DFT results

Pb3S2Se [I4/mmm, No. 139], +1.6% isotropic strain within the (001) plane; WC; hole effective mass mh* harmonically averaged over directions: 0.149 m_0
Pb2TiSnO6 [I4mm]; PBEsol; hole effective mass mh* harmonically averaged over directions: 0.613 m_0
ordered MgI0.5Br1.5, nanosheet; GLLB-SC; hole effective mass mh* harmonically averaged over directions: 0.566 m_0
Sc2Ge2Se5, nanosheet; LDA (remark: doubtful); hole effective mass mh* harmonically averaged over directions: 0.376 m_0
LaYGa2O6 [R32], at 5 GPa; PBE (remark: doubtful); hole effective mass mh* harmonically averaged over directions: 1.661 m_0
ScGe2SbTe5 [P3m1, No. 156]; LDA; hole effective mass mh* harmonically averaged over directions: 0.169 m_0
GeSi2O6 [C222, No. 21], +0.5% uniaxial strain parallel to [001]; GLLB-SC (remark: doubtful); hole effective mass mh* harmonically averaged over directions: 3.377 m_0
WMoSSe3 [Pmn21, No. 31]; GFN1-xTB (tight binding); hole effective mass mh* harmonically averaged over directions: 1.198 m_0
HfSi5N8 [Pm, No. 6]; AM05; hole effective mass mh* harmonically averaged over directions: 1.119 m_0
Rb2PtC2 [P-3m1, No. 164]; r2SCAN (remark: doubtful); hole effective mass mh* harmonically averaged over directions: 0.428 m_0
ordered Hf0.5Ti0.5O2 [P-4m2, No. 115], 9 GPa; r2SCAN (remark: doubtful); hole effective mass mh* harmonically averaged over directions: 1.160 m_0
YSc2InN4 [P2/m, No. 10], -1% uniaxial strain parallel to [001]; r2SCAN; hole effective mass mh* harmonically averaged over directions: 0.432 m_0; elastic strain energy: 1.340 meV/atom; uniaxial tensile stress (negative in compression): -3.296 GPa
GaSe, sheet, +1.5% uniaxial strain along a shortest lattice vector, other dimensions held; LDA (remark: doubtful); hole effective mass mh* harmonically averaged over directions: 2.830 m_0
lithium niobite (LiNbO2) [P63/mmc, No. 194], (0001) biaxial strain, ε∥ = +3%, ε⊥ = 0; LDA; hole effective mass mh* harmonically averaged over directions: 0.573 m_0
Al2PAs [P3m1], +1.2% shear strain between [1-100] and [0001]; PBE; hole effective mass mh* harmonically averaged over directions: 0.336 m_0
LaCo3B4O12 [R32, No. 155], (0001) biaxial strain, ε∥ = +3%, ε⊥ = 0; PBEsol; hole effective mass mh* harmonically averaged over directions: 2.191 m_0; elastic strain energy: 26.54 meV/atom; mean in-plane normal stress in the tension-positive convention: 14.94 GPa